{"compound": "BaRh2In", "space_group": "R-3m", "system": "(10-10) surface, 8.0 Å film", "method": "HSE06", "near-Fermi-level density of states (DOS, window half-width ≈ 0.2 eV) [states/eV per atom]": 0.317}
{"compound": "(100) AgBa2O4 surface", "space_group": "I4/mmm", "system": "10.3 Å thick", "method": "r²SCAN", "calculated band gap E_g [eV]": 0.00}
{"compound": "BaGa3Mg", "space_group": "I-4m2", "method": "HSEsol", "near-Fermi-level density of states (DOS, window half-width ≈ 0.4 eV) [states/eV per atom]": 0.289}
{"compound": "(10-10) InScTe2 surface", "space_group": "R-3m", "system": "10.8 Å thick", "method": "N12", "remark": "doubtful: it includes the strain energy of another functional's geometry", "γ_surf [J/m2]": 0.53}
{"compound": "silicon mononitride", "space_group": "Pnnm", "method": "RPA@r²SCAN", "formation energy from the elements [eV/atom]": -0.91}
{"compound": "Mg2Pt9Ru", "space_group": "P4/mmm", "system": "palladium dopant on a ruthenium site (Pd_Ru), 1 out of 4", "method": "mBEEF", "remark": "doubtful: it includes the strain energy of another functional's geometry", "ΔE_sub [eV]": -0.41}
{"compound": "Ba2NbO6Ti", "space_group": "P4/mmm", "system": "neutral interstitial oxygen (O_i), supercell of 30 atoms", "method": "PBEsol", "near-Fermi-level density of states (DOS, window half-width ≈ 0.4 eV) [states/eV per atom]": 0.126}
{"compound": "TaAgPdCu", "space_group": "P4/nmm", "method": "N12", "remark": "doubtful", "ΔH_mix relative to TaAg2Cu (P4/mmm) and TaPd2Cu (P4/mmm) [meV/atom]": 1.649}